Computed values

## hydroxylated anatase TiO2(001), with 4.7 terminal OH per nm², C atom (bonded to 2 H, N and C; one of 2 alike) of intact adsorbed trimethyl(pyrrolidino)silane, coverage 0.78 per nm²
PBEsol ΔSCF on r²SCAN+rVV10 geometries results
remark: not checked against measurements; the real surface's full reconstruction is left out; at best metastable, as a reacted form is lower
core-level C 1s binding-energy shift (relative to C bonded to 2 H, N and C in gaseous SiMe3(NC4H8)): -0.60 eV

## bare (0001)-oriented cobalt surface, C atom (in C2H6Ga; bonded to 3 H and Ga; one of 2 alike) of the adsorbed product of the step GaMe3 → GaMe2* + Me*, coverage 1.19 per nm²
r²SCAN ΔSCF on r²SCAN+rVV10 geometries results
remark: not checked against measurements; the product may have lower forms
chemical shift ΔEb of the C 1s core level, vacuum-referenced by adding the adsorbate-free surface's work function, relative to C bound to 3 H and Ga in an isolated Ga(CH3)3 molecule: -1.39 eV
initial-state part of the C 1s shift (relative to C bonded to 3 H and Ga in gaseous GaMe3, after adding the adsorbate-free surface's work function): 0.99 eV
final-state (screening) part of the C 1s shift (relative to C bonded to 3 H and Ga in gaseous GaMe3, after adding the adsorbate-free surface's work function): -2.38 eV

## (101)-oriented α-cristobalite SiO2 with a single-silanol surface concentration of 4.9 × 10¹⁴ cm⁻², C atom (in C4H11N2, which has no bond to the surface; bonded to 3 H and N; one of 2 alike) of reacted N,N'-dimethylacetamidine (turned into C4H11N2 (with H from the slab, with no bond to the surface)), coverage 0.61 per nm²
r²SCAN ΔSCF on r²SCAN+rVV10 geometries results
remark: not checked against measurements; other products may be lower
core-level C 1s binding-energy shift (relative to C bonded to 3 H and N in gaseous HMe-amd, a mean over 2 such atoms): 0.90 eV
initial-state part of the C 1s shift (relative to C bonded to 3 H and N in gaseous HMe-amd, a mean over 2 such atoms): 1.62 eV
final-state (screening) part of the C 1s shift (relative to C bonded to 3 H and N in gaseous HMe-amd, a mean over 2 such atoms): -0.72 eV

## hydroxylated wurtzite ZnO(0001), with 5.6 bridging OH per nm², C atom (in C4H10In; bonded to 3 H and C; one of 2 alike) of the adsorbed product of the step O-H* + InEt3 → O-InEt2* + C2H6, coverage 0.92 per nm²
HSE06 ΔSCF on r²SCAN+rVV10 geometries results
remark: not checked against measurements; the slab has an unscreened polarization field; the product may have lower forms
core-level C 1s binding-energy shift (relative to C bonded to 3 H and C in gaseous InEt3): -2.04 eV